{"formula": "oP10-CrB₄", "case": "relaxed using the r2SCAN functional, c the shortest axis and b the longest", "xc": "HSE06 + Boltzmann transport with a constant mean free path", "remark": "the same calculation in r2SCAN missed its lab check; so anisotropic that a polycrystal's value can lie far from the mean", "apparent carrier density 1/(e·abs(⟨RH⟩)) at 295 K [×10²² cm⁻³]": 0.328, "Hall-effect mobility at 295 K per nm of carrier mean free path [cm2/V·s]": 2.60}
{"formula": "hydroxylated m-HfO₂(1̄11) with terminal and bridging OH coverages of 2.3 and 2.3 nm⁻²", "case": "Hf atom (bonded to 4 N and C, and to 2 O of the surface) of intact adsorbed Hf(NEtMe)4, adsorbate coverage of 0.76 per nm²", "xc": "PBEsol ΔSCF on r2SCAN+rVV10 geometries", "remark": "not checked against measurements; less sure for a transition metal in a compound", "ΔBE(Hf 4f7/2) vs. Hf bonded to 4 N in Hf(NEtMe)4(g) [eV]": 0.70}
{"formula": "SiH₃⁻ formation from Sb(SiH₃)₃ by gas-phase DEA with loss of neutral Sb(SiH₃)₂", "xc": "B2GP-PLYP-D3(BJ)//ωB97X-D3(BJ)", "remark": "not checked against measurements", "thermodynamic threshold energy at 0 K [eV]": 1.31}
{"formula": "CH3N(CH3)CHC(CH3)(O)O adsorbed on Cu(111)", "xc": "r2SCAN+rVV10//rev-vdW-DF2", "remark": "the same calculation in rev-vdW-DF2 missed its lab check", "formation energy referenced to gas-phase CH₄, NH₃, H₂O and H₂ [eV]": 6.01}